crystal & method & remark & standard deviation over sites of the lowest single-hop barrier (charge +1, Cl moves to another place) [eV] \\
\hline
chlorine substituting for oxygen in amorphous InGaZnO$_{4}$ with a low density of 5.24 g/cm³ & HISS & a learned potential made the glass; not checked against measurements; only 4 of 8 sites gave a value; a lower hop is often missed; one hop doesn't show how mobile it is; the sites that gave a value needn't be typical & 1.06 \\